First-principles data

With DFT-PBEsol, we obtain for fergusonite lutetium niobate (+2% uniaxial strain along [010]) (remark: doubtful) an electron effective mass m* of 1.54 m₀. Calculations on TiNiZn5 (space group P4/mmm) (+2.4% biaxial strain in the (001) plane, other dimensions held) with WC yield a near-Fermi-level density of states (DOS, window half-width ≈ 0.2 eV) of 0.474 states/eV per atom. With r2SCAN-L, we obtain for carbon dioxide-III (+2.4% uniaxial strain along [100]) an electron effective mass m* of 0.74 m₀. Calculations on orthorhombic Pd6CoAl2 (space group Fmmm, no. 69) with r2SCAN+rVV10 (remark: doubtful: it includes the strain energy of another functional's geometry) yield a formation energy from the elements of -0.5 eV per atom. Calculations on monoclinic C10Cl4N4S4 (space group P2_1/c, no. 14) with HSE03 (remark: doubtful) yield an electron effective mass m* of 4.23 m₀. With DFT-r2SCAN, we obtain for orthorhombic carbon diselenide (CSe2) (space group Cmce, no. 64) (remark: doubtful: it includes the strain energy of another functional's geometry) an energy relative to the P42/mnm phase of -15.49 meV atom⁻¹. Calculations on tetragonal Ni9Al2Si (space group P4/mmm, no. 123) (at 4.5 GPa) with SCAN yield a near-Fermi-level density of states (DOS, window half-width ≈ 0.4 eV) of 0.854 states/eV per atom. Calculations on tetragonal Ag6CdGa (space group P4/mmm, no. 123) with PET-OMat-S (machine-learned potential) yield an isotropic shear modulus μ (Hill approximation) of 17.77 GPa, an E_VRH of 49.56 GPa, an elastic modulus C11 of 86.04 GPa, an elastic modulus C12 of 74.91 GPa, an elastic modulus C13 of 72.96 GPa and an elastic modulus C33 of 89.98 GPa. Calculations on Cs2InF5 (space group P4/mmm) (+1.5% biaxial strain in the (001) plane) with HSE06+BSE yield a lowest direct exciton binding energy of 2.296 eV, a lowest dipole-allowed exciton energy of 5.142 eV and a n(589 nm) with excitonic effects of 1.528. With LAK, we obtain for tetragonal K2CaH4 (space group I4/mmm, no. 139) a V/N of 19 A^3/atom. With r2SCAN+D3(BJ), we obtain for rhombohedral Sb4Te3 (space group R-3m, no. 166) (-2.25% biaxial strain in the (0001) plane) an E_strain of 7.971 meV atom⁻¹ and a direction-averaged in-plane stress σ_ip (positive for tension) of -1.732 GPa. Calculations on monoclinic Ag7Zn3 (space group C2/m, no. 12) with DFT-r2SCAN yield a minimum distance from Ag to its nearest neighbors of 2.705 Å and a d_max from Ag to its first coordination shell of 2.928 Å. With OFR2, we obtain for orthorhombic Nb2PtLi3 (space group Pmm2, no. 25) (remark: doubtful: it includes the strain energy of another functional's geometry) a formation energy from the elements of 0.1 eV per atom. With DFT-r2SCAN, we obtain for monoclinic MgPb3S4 (space group C2/m, no. 12) (+1% biaxial strain in the (001) plane) a theoretical smallest valence-to-conduction band gap at the same k-point of 1.632 eV. Calculations on MgMnSe2 (space group P-4m2) with DFT (LDA) yield a V/N of 25 A^3/atom. Calculations on trigonal NbPt4Se8Te2 (space group P3m1, no. 156) with rVV10 yield a ρ of 8.369 g/cm3, a mean nearest-neighbour (NN) spacing of 2.615 Å, an a-axis lattice constant of 3.822 Å, a c lattice constant of 27.61 Å and an average nearest-neighbor distance at the 6-coordinate Nb site of 2.777 Å. With DFT-r2SCAN, we obtain for MnCo2Ge (space group Fm-3m) (+1.6% biaxial strain in the (001) plane) a reflectance at 589 nm of 43.02 %, a refractive index at 193 nm of 1.960 and an Im(ñ) at 193 nm of 1.735. With DFT-PBEsol, we obtain for Ca4Pd3PtZn2 (space group C2) a formation energy from the elements of -0.7 eV per atom. With SevenNet-l3i5 (machine-learned potential), we obtain for cubic Cs2MnI6 (space group Fm-3m, no. 225) (remark: without LO-TO splitting) a highest phonon wavenumber at q = 0 (without LO–TO splitting) of 182 cm⁻¹. With DFT-HSE06, we obtain for rhombohedral Al6N5As (space group R3, no. 146) (+0.5% biaxial strain in the (0001) plane) a theoretical smallest valence-to-conduction band gap at the same k-point of 3.172 eV, a m_h* (harmonic average over directions) of 0.858 m₀, an E_strain of 0.699 meV atom⁻¹ and a direction-averaged in-plane stress σ_ip (positive for tension) of 1.923 GPa. Calculations on trigonal Cd3ZnS3Te (space group P3m1, no. 156) with DFT-HSE06 yield an a-axis lattice constant of 4.189 Å, a c lattice constant of 13.84 Å, a ρ of 4.944 g/cm3, a mean nearest-neighbour (NN) spacing of 2.515 Å, a minimum distance from Cd to its nearest neighbors of 2.531 Å and a d_max from Cd to its first coordination shell of 2.820 Å. With DFT-HSE06, we obtain for monoclinic Pb3MoO6 (space group C2/m, no. 12) (-3% biaxial strain in the (001) plane) an a-axis lattice constant of 9.631 Å, a b of 5.602 Å, a c lattice constant of 6.451 Å, a ρ of 8.951 g/cm3, a mean nearest-neighbour (NN) spacing of 2.056 Å and a minimum distance from O to its nearest neighbors of 1.849 Å. With DFT-r2SCAN, we obtain for trigonal Cd4S2SeTe (space group P3m1, no. 156) (-3% uniaxial strain along [0001], other dimensions held) (remark: without LO-TO splitting) a highest phonon wavenumber at q = 0 (without LO–TO splitting) of 297 cm⁻¹. With DFT-PBEsol, we obtain for hexagonal La3NbSb5 (space group P6_3/mcm, no. 193) a formation energy from the elements of -1.0 eV per atom.